Compound  Symmetry  System  Method  Remark  Result
AsBa<sub>4</sub>Br<sub>5</sub>  Immm  -  DFT-PBEsol  doubtful  harmonic mean of the directional hole effective masses 2.274 m_e
magnesium lead sulfide (MgPb<sub>2</sub>S<sub>3</sub>)  P-3m1  -  DFT (LDA)  -  harmonic mean of the directional hole effective masses 0.233 m_e
Pb<sub>2</sub>S<sub>7</sub>SeSn<sub>4</sub>Zn<sub>2</sub>  P1  -  BEEF-vdW  -  harmonic mean of the directional hole effective masses 0.407 m_e
BaSiTe<sub>3</sub>  P-1  -  MS0  doubtful  harmonic mean of the directional hole effective masses 0.940 m_e
Cd<sub>3</sub>Mg<sub>2</sub>STe<sub>4</sub>  Imm2  -  DFT-PBEsol  -  harmonic mean of the directional hole effective masses 0.450 m_e; G<sub>VRH</sub> 13.61 GPa; polycrystalline Young's modulus (Hill) 36.85 GPa; polycrystalline Poisson's ratio ν (Hill average) 0.353; isotropic aggregate V<sub>P</sub> 3.504 km s⁻¹
KRbS<sub>4</sub>Sb<sub>2</sub>  C2  -  TASK  -  harmonic mean of the directional hole effective masses 1.435 m_e
cesium copper silver oxide (Cs<sub>4</sub>Cu<sub>3</sub>AgO<sub>4</sub>)  Fmm2  -  r²SCAN+D3(BJ)  doubtful  harmonic mean of the directional hole effective masses 3.607 m_e
AsCsH  C2/m  -  DFT (LDA)  doubtful: the gap is so narrow that the bands may be inverted  harmonic mean of the directional hole effective masses 0.458 m_e
cesium rhodium oxide (Cs<sub>4</sub>RhO<sub>4</sub>)  I4/m  -  DFT-r2SCAN  not the ground state  harmonic mean of the directional hole effective masses 4.237 m_e; largest atomic spin magnetic moment 1.479 Bohr magnetons
calcium manganese bromide (Ca<sub>2</sub>MnBr<sub>6</sub>)  C2/m  2D slab, 1L  rVV10  -  harmonic mean of the directional hole effective masses 1.192 m_e; largest atomic spin magnetic moment 4.529 Bohr magnetons
BiSbGa2O6  Cm  -  DFT-PBEsol  -  harmonic mean of the directional hole effective masses 1.099 m_e; max. Γ phonon freq. (computed cell) 707.5 1/cm
AlCdSSb  R3m  -  DFT-r2SCAN  -  harmonic mean of the directional hole effective masses 0.229 m_e
As<sub>5</sub>B<sub>4</sub>Ga<sub>2</sub>In<sub>2</sub>P<sub>3</sub>  P1  -  DFT-r2SCAN  -  harmonic mean of the directional hole effective masses 0.212 m_e
tin oxide (SnO<sub>2</sub>)  P6<sub>3</sub>/mmc  -  MS2  doubtful  harmonic mean of the directional hole effective masses 3.658 m_e
cadmium magnesium zinc telluride (Cd<sub>2</sub>MgZn<sub>5</sub>Te<sub>8</sub>)  Cm  -  optB88-vdW  -  harmonic mean of the directional hole effective masses 0.218 m_e
magnesium zirconium titanium oxide (MgZrTiO<sub>5</sub>)  C2/m  -  DFT-r2SCAN  doubtful  harmonic mean of the directional hole effective masses 1.741 m_e